LiAlO2 (C2/c); HSE06; magnetization M: 0.00 μ_B/atom
AcAl3 (P6_3/mmc); r²SCAN; magnetization M: 0.00 μ_B/atom
defect chalcopyrite ZnGa2S4 (I-4); r²SCAN; magnetization M: 0.00 μ_B/atom
Na2GaIO6 (P2_1/c); r²SCAN; magnetization M: 0.00 μ_B/atom
AcBr3 (P6_3/m); r²SCAN+rVV10; magnetization M: 0.00 μ_B/atom
CsCu2Sb (P42_12); vdW-DF3-opt2; magnetization M: 0.00 μ_B/atom
Nb3AsS6 (P6_3/mcm); r²SCAN; magnetization M: 0.00 μ_B/atom
HfB2O5 (P3_121); r²SCAN; magnetization M: 0.00 μ_B/atom
Sc2AuB3 (P-3m1); r²SCAN; magnetization M: 0.00 μ_B/atom
BaSi2S5 (R-3c); r²SCAN; magnetization M: 0.00 μ_B/atom
PbCd14Te16 (P-42m); r²SCAN+rVV10; magnetization M: 0.00 μ_B/atom
NiPd5 (P4/nmm); r²SCAN; magnetization M: 0.45 μ_B/atom